Computed values

Si nitride Si-N bond cleavage by OH⁻ (SiF3-N(SiH3)2 cluster, aqueous phase), 6 additional explicit water molecules, 1 M etchant, associative mechanism by ωB97M-V/SMD//B3LYP-D4 (remark: this method missed its lab check) → ΔE_el(separated reactants → TS4, Si–N scission) -139.9 kJ mol⁻¹, E_el(product complex) − E_el(separated reactants) -167.8 kJ mol⁻¹